Computed values

Q: What does r2SCAN+D3(BJ) give for an atomically thin sheet of orthorhombic AgF2 (1 layer)?
A: The average nearest-neighbor distance ⟨d_NN⟩ is 2.085 angstrom, the thickness between the outermost atoms is 1.827 angstrom, the length of lattice vector a is 3.775 angstrom and the cell parameter along the b axis is 5.935 angstrom.

Task: estimate the DFT (PBE) result for the (11-20) facet of trigonal Ga3AlAs3Sb [P3m1] (8.3 Å film).
Answer: calculated min. direct gap 1.364 eV

Task: estimate the HSE06@PBE result for the (110) facet of tetragonal LiAgF2 [I-42d] (5.5 Å film).
Answer: calculated band-gap energy 4.00 eV

Q: What does DFT (r2SCAN) give for tetragonal La3TeS2 [I4/mmm]?
A: The compression modulus is 71 GPa.